First-principles data

Q: What does HSE06 ΔSCF on r2SCAN geometries give for an O atom (neighbours Ga at 1.85 Å (which has 4 O), Ga at 1.87 Å (5 O), Zn at 2.08 Å (4 O)) in gallium zinc oxide (amorphous, 5 Ga per 1 Zn) (defect-free, melt-quenched sample 2) (remark: not checked against measurements; a learned potential made the glass)?
A: The core-level O 1s binding-energy shift (relative to its element's mean in the defect-free film) is -0.09 eV.

Q: What does ωB97M-V//ωB97X-D3(BJ) give for the gas-phase dissociation NbF4(NHMe)⁺ → NbF3(NHMe)⁺ + F (remark: not checked against measurements; the ion is at best metastable)?
A: The dissociation energy at 0 K is 3.25 eV.

Q: What does r2SCAN give for an O atom (neighbours Ga at 1.89 Å (which has 4 O), Ga at 1.93 Å (4 O), In at 2.17 Å (5 O), In at 2.56 Å (5 O); 1.69 Å from the defect) at an O vacancy (charge +2; the missing O was bonded to 3 In and 1 Ga; nearest metals In at 2.1 Å, Ga at 2.1 Å, In at 2.4 Å, In at 2.7 Å and Ga at 3.1 Å) in indium gallium oxide (amorphous, 2 In per 1 Ga) (remark: not checked against measurements; a learned potential made the glass; without the cell's charged background, about 0.2 eV higher per unit of positive charge; with the core hole its sign may differ)?
A: The initial-state O 1s binding-energy shift (relative to its element's mean in the defect-free film) is 1.27 eV and the initial-state O 1s binding-energy shift (relative to the same atom without the defect) is 1.48 eV.

Q: What does harmonic transition-state theory on RPBE//rev-vdW-DF2 give for the reaction Ru(acac)3* → Ru(CH3C(O)CHC(CH2)O)(acac)2* + H* on Ru(0001) precovered with 1.3 acac per nm² (1.59 nm² cell, acac: acetylacetonate) (remark: any barrier to entering the layer is left out; may be too fast, as any rise to the separated fragments isn't counted)?
A: The log10 of the reaction probability per collision from the gas (300 °C, if the layer doesn't block it) is -31.3.